Computed values

crystal  symmetry  functional  result
Al$_{2}$Mn  C2/c, #15  DFT (r2SCAN)  mean atoms-in-molecules (AIM) basin volume for Mn 17.4 Å³; mean atoms-in-molecules (AIM) basin volume for Al 12.5 Å³
ZnIrRhY$_{2}$  Imm2, #44  DFT (r2SCAN)  mean atoms-in-molecules (AIM) basin volume for Y 15.4 Å³; mean atoms-in-molecules (AIM) basin volume for Rh 24.5 Å³; mean atoms-in-molecules (AIM) basin volume for Ir 27.5 Å³; mean atoms-in-molecules (AIM) basin volume for Zn 16.4 Å³
NiCeGe$_{2}$  Cmcm, #63  DFT (r2SCAN)  mean atoms-in-molecules (AIM) basin volume for Ce 20.7 Å³; mean atoms-in-molecules (AIM) basin volume for Ni 14.2 Å³; mean atoms-in-molecules (AIM) basin volume for Ge 19.9 Å³
Co$_{2}$CaB$_{2}$  Fddd, #70  DFT (r2SCAN)  mean atoms-in-molecules (AIM) basin volume for Ca 12.1 Å³; mean atoms-in-molecules (AIM) basin volume for Co 12.8 Å³; mean atoms-in-molecules (AIM) basin volume for B 11.0 Å³
α-BeBr$_{2}$  -  r2SCAN+rVV10  mean atoms-in-molecules (AIM) basin volume for Be 2.1 Å³; mean atoms-in-molecules (AIM) basin volume for Br 38.2 Å³
YTeO$_{3}$Cl  Pnma, #62  DFT (r2SCAN)  mean atoms-in-molecules (AIM) basin volume for Y 12.8 Å³; mean atoms-in-molecules (AIM) basin volume for Te 21.2 Å³; mean atoms-in-molecules (AIM) basin volume for Cl 33.6 Å³; mean atoms-in-molecules (AIM) basin volume for O 16.6 Å³
GaIrNi$_{3}$  P2$_{1}$/c, #14  DFT (r2SCAN)  mean atoms-in-molecules (AIM) basin volume for Ni 10.7 Å³; mean atoms-in-molecules (AIM) basin volume for Ir 16.4 Å³; mean atoms-in-molecules (AIM) basin volume for Ga 11.1 Å³
Au$_{4}$Ag$_{5}$Mg  P-1, #2  DFT (r2SCAN)  mean atoms-in-molecules (AIM) basin volume for Mg 5.8 Å³; mean atoms-in-molecules (AIM) basin volume for Ag 16.9 Å³; mean atoms-in-molecules (AIM) basin volume for Au 20.8 Å³
Pt$_{7}$ScCa$_{2}$Si$_{3}$  I-4m2, #119  DFT (r2SCAN)  mean atoms-in-molecules (AIM) basin volume for Ca 12.5 Å³; mean atoms-in-molecules (AIM) basin volume for Sc 9.4 Å³; mean atoms-in-molecules (AIM) basin volume for Pt 22.7 Å³; mean atoms-in-molecules (AIM) basin volume for Si 11.0 Å³
AlMgSc  P6$_{3}$/mmc, #194  DFT (r2SCAN)  mean atoms-in-molecules (AIM) basin volume for Sc 13.7 Å³; mean atoms-in-molecules (AIM) basin volume for Mg 7.2 Å³; mean atoms-in-molecules (AIM) basin volume for Al 39.2 Å³
Zn$_{2}$Na$_{14}$S$_{9}$  P-3, #147  DFT (r2SCAN)  mean atoms-in-molecules (AIM) basin volume for Na 10.3 Å³; mean atoms-in-molecules (AIM) basin volume for Zn 14.4 Å³; mean atoms-in-molecules (AIM) basin volume for S 44.1 Å³
AcGeIrO6  P-31c  DFT (r2SCAN)  mean atoms-in-molecules (AIM) basin volume for Ac 22.6 Å³; mean atoms-in-molecules (AIM) basin volume for Ge 6.2 Å³; mean atoms-in-molecules (AIM) basin volume for Ir 11.6 Å³; mean atoms-in-molecules (AIM) basin volume for O 13.7 Å³
Ir$_{3}$Cr$_{2}$V  Cmmm, #65  DFT (r2SCAN)  mean atoms-in-molecules (AIM) basin volume for V 8.9 Å³; mean atoms-in-molecules (AIM) basin volume for Cr 9.4 Å³; mean atoms-in-molecules (AIM) basin volume for Ir 17.9 Å³
V$_{2}$PaTl$_{3}$Se$_{6}$  C2/m, #12  r2SCAN+rVV10  mean atoms-in-molecules (AIM) basin volume for Tl 28.6 Å³; mean atoms-in-molecules (AIM) basin volume for Pa 19.9 Å³; mean atoms-in-molecules (AIM) basin volume for V 12.2 Å³; mean atoms-in-molecules (AIM) basin volume for Se 28.8 Å³
InAg$_{3}$Mg$_{4}$  P4/mmm, #123  DFT (r2SCAN)  mean atoms-in-molecules (AIM) basin volume for Mg 6.5 Å³; mean atoms-in-molecules (AIM) basin volume for Ag 30.6 Å³; mean atoms-in-molecules (AIM) basin volume for In 34.4 Å³
SnFeCu$_{2}$S$_{4}$  I-42m, #121  DFT (r2SCAN)  mean atoms-in-molecules (AIM) basin volume for Cu 13.8 Å³; mean atoms-in-molecules (AIM) basin volume for Fe 13.1 Å³; mean atoms-in-molecules (AIM) basin volume for Sn 18.9 Å³; mean atoms-in-molecules (AIM) basin volume for S 24.5 Å³
RhMgSr$_{2}$O$_{5}$  Cmc2$_{1}$, #36  DFT (r2SCAN)  mean atoms-in-molecules (AIM) basin volume for Sr 15.2 Å³; mean atoms-in-molecules (AIM) basin volume for Mg 5.0 Å³; mean atoms-in-molecules (AIM) basin volume for Rh 11.8 Å³; mean atoms-in-molecules (AIM) basin volume for O 13.5 Å³
Mg$_{2}$Sr$_{3}$Ba  P4mm, #99  DFT (r2SCAN)  mean atoms-in-molecules (AIM) basin volume for Ba 43.0 Å³; mean atoms-in-molecules (AIM) basin volume for Sr 35.3 Å³; mean atoms-in-molecules (AIM) basin volume for Mg 60.9 Å³
CuPdBaGe$_{2}$  I-4m2, #119  DFT (r2SCAN)  mean atoms-in-molecules (AIM) basin volume for Ba 25.6 Å³; mean atoms-in-molecules (AIM) basin volume for Pd 21.0 Å³; mean atoms-in-molecules (AIM) basin volume for Cu 15.9 Å³; mean atoms-in-molecules (AIM) basin volume for Ge 22.0 Å³
NpY$_{2}$Rb$_{2}$S$_{6}$  C2/m, #12  r2SCAN+rVV10  mean atoms-in-molecules (AIM) basin volume for Rb 28.5 Å³; mean atoms-in-molecules (AIM) basin volume for Y 14.5 Å³; mean atoms-in-molecules (AIM) basin volume for Np 19.1 Å³; mean atoms-in-molecules (AIM) basin volume for S 33.8 Å³
Al$_{3}$RhSc$_{2}$YSi$_{2}$  Amm2, #38  DFT (r2SCAN)  mean atoms-in-molecules (AIM) basin volume for Y 14.9 Å³; mean atoms-in-molecules (AIM) basin volume for Sc 11.6 Å³; mean atoms-in-molecules (AIM) basin volume for Rh 32.8 Å³; mean atoms-in-molecules (AIM) basin volume for Al 9.9 Å³; mean atoms-in-molecules (AIM) basin volume for Si 29.5 Å³
W2Rh3Ir3  Amm2  DFT (r2SCAN)  mean atoms-in-molecules (AIM) basin volume for W 12.5 Å³; mean atoms-in-molecules (AIM) basin volume for Rh 14.0 Å³; mean atoms-in-molecules (AIM) basin volume for Ir 15.7 Å³
AlMn$_{2}$Y  Pmc2$_{1}$, #26  DFT (r2SCAN)  mean atoms-in-molecules (AIM) basin volume for Y 17.2 Å³; mean atoms-in-molecules (AIM) basin volume for Mn 17.8 Å³; mean atoms-in-molecules (AIM) basin volume for Al 23.9 Å³
AuPd$_{5}$H$_{4}$  C2/m, #12  DFT (r2SCAN)  mean atoms-in-molecules (AIM) basin volume for Pd 15.4 Å³; mean atoms-in-molecules (AIM) basin volume for Au 18.8 Å³; mean atoms-in-molecules (AIM) basin volume for H 2.9 Å³
Ni$_{4}$Y  C2/m, #12  DFT (r2SCAN)  mean atoms-in-molecules (AIM) basin volume for Y 13.9 Å³; mean atoms-in-molecules (AIM) basin volume for Ni 13.4 Å³
Mg2Ni3Si  R-3m  DFT (r2SCAN)  mean atoms-in-molecules (AIM) basin volume for Mg 5.5 Å³; mean atoms-in-molecules (AIM) basin volume for Ni 16.8 Å³; mean atoms-in-molecules (AIM) basin volume for Si 16.2 Å³
SnZnRhLi  F-43m, #216  DFT (r2SCAN)  mean atoms-in-molecules (AIM) basin volume for Li 3.2 Å³; mean atoms-in-molecules (AIM) basin volume for Rh 21.1 Å³; mean atoms-in-molecules (AIM) basin volume for Zn 14.8 Å³; mean atoms-in-molecules (AIM) basin volume for Sn 21.4 Å³
TaHfP  Pnma, #62  DFT (r2SCAN)  mean atoms-in-molecules (AIM) basin volume for Hf 14.3 Å³; mean atoms-in-molecules (AIM) basin volume for Ta 16.7 Å³; mean atoms-in-molecules (AIM) basin volume for P 18.8 Å³
In$_{3}$Zn$_{11}$  Immm, #71  DFT (r2SCAN)  mean atoms-in-molecules (AIM) basin volume for Zn 16.2 Å³; mean atoms-in-molecules (AIM) basin volume for In 21.8 Å³
AlPt$_{4}$La$_{2}$Ge$_{3}$  P-4m2, #115  DFT (r2SCAN)  mean atoms-in-molecules (AIM) basin volume for La 20.9 Å³; mean atoms-in-molecules (AIM) basin volume for Pt 24.6 Å³; mean atoms-in-molecules (AIM) basin volume for Al 7.4 Å³; mean atoms-in-molecules (AIM) basin volume for Ge 15.6 Å³
ZrAc$_{2}$Rb$_{2}$S$_{6}$  C2/m, #12  r2SCAN+rVV10  mean atoms-in-molecules (AIM) basin volume for Rb 29.4 Å³; mean atoms-in-molecules (AIM) basin volume for Ac 25.1 Å³; mean atoms-in-molecules (AIM) basin volume for Zr 12.9 Å³; mean atoms-in-molecules (AIM) basin volume for S 35.5 Å³
BiCdAcO  P4/nmm, #129  r2SCAN+rVV10  mean atoms-in-molecules (AIM) basin volume for Ac 24.3 Å³; mean atoms-in-molecules (AIM) basin volume for Cd 22.4 Å³; mean atoms-in-molecules (AIM) basin volume for Bi 38.1 Å³; mean atoms-in-molecules (AIM) basin volume for O 15.0 Å³